First-principles data

* diamond cubic Si [Fd-3m], interstitial Mn, charge +1, spin 2, about C3v symmetry, nucleus: Si with 4 Si at 2.34 to 2.35 Å, 4.81 Å from the atom with the most spin, mean of 3 alike: PBEsol on HSE06 geometries net spin within the atom's Voronoi cell 0.024 electrons
* monoclinic hafnium(IV) oxide [P21/c], N-for-O substitution, charge +2, spin 1/2, on the O site with 3 Hf at a mean 2.08 Å, about C1 symmetry, nucleus: Hf with 6 O at 2.03 to 2.28 Å and 1 N at 2.14 Å, 2.14 Å from the atom with the most spin: PBEsol on HSE06 geometries net spin within the atom's Voronoi cell -0.003 electrons